We ran HSE06 on vacant O site in amorphous InGaZnO4 (O environment 3In + 1Zn, 4-site mean) (remark: a learned potential made the glass; not checked against measurements) and found that its lowest vacancy hopping barrier for a single hop in the +2 charge state is 0.79 eV.